We ran PBEsol on CuFe2Co2Ni7 in P-4m2, tetragonal (+1.12% [110]/[001] shear strain) and found that its DOS within ~0.4 eV of EF is 0.992 states/eV per atom, its spin polarization near the Fermi level is -55.16 %, its largest local spin magnetic moment μ_spin is 2.631 μB, its E(ε) − E(0) is 0.630 meV atom⁻¹ and its shear stress is 1.725 GPa.
When InBP2 in P3m1, trigonal is calculated with PBE+D3, the V/N is 18.0 Å³ per atom.
When ordered SnS0.5Se0.5 in P2_1/c, monoclinic is calculated with HSE06, the theoretical band gap is 1.03 eV.
We ran PET-OMat-S (machine-learned potential) on ZrV3Si4 in Pm, monoclinic and found that its E_form is -0.49 eV/atom.